First-principles data

Ti$_{5}$Ge$_{2}$Si$_{2}$ (space group Cmce, no. 64); r2SCAN; μ_0M_s: 0.071 T; Fermi-level spin polarization: -9 %
Mg$_{14}$FeBi intermetallic (space group P-6m2, no. 187); r2SCAN; μ_0M_s: 0.096 T; Fermi-level spin polarization: -8 %
AmPdH$_{3}$ (americium palladium hydride) (space group Pm-3m, no. 221); r2SCAN; μ_0M_s: 1.49 T; Fermi-level spin polarization: 49 %
MgMn$_{5}$O$_{9}$F (space group P1, no. 1); r²SCAN+U; μ_0M_s: 0.63 T
CaAgCu2F8 (space group I-4); r²SCAN+U; μ_0M_s: 0.076 T
Sr$_{12}$Mn$_{6}$O$_{23}$ (strontium manganese oxide) (space group P-1, no. 2); r²SCAN+U; μ_0M_s: 0.13 T
Cs3Sr2CeSe6 (space group #12); r²SCAN+rVV10; μ_0M_s: 0.026 T; Fermi-level spin polarization: -57 %
Rb$_{2}$LiEuI$_{6}$ (rubidium lithium europium iodide) (space group Fm-3m, no. 225); r²SCAN+rVV10; μ_0M_s: 0.17 T; Fermi-level spin polarization: 74 %
BaCrF$_{4}$ (barium chromium fluoride) (space group C2/m, no. 12); r²SCAN+U; μ_0M_s: 0.44 T
MgCrSnCl$_{6}$ (magnesium chromium tin chloride) (space group Cc, no. 9); r²SCAN+U+rVV10; μ_0M_s: 0.21 T
V$_{3}$MoRu$_{2}$ intermetallic (space group P4/mmm, no. 123); r2SCAN; μ_0M_s: 0.096 T; Fermi-level spin polarization: 52 %
ScHf$_{2}$Co$_{3}$ intermetallic (space group P4/mmm, no. 123); r2SCAN; μ_0M_s: 0.26 T; Fermi-level spin polarization: 67 %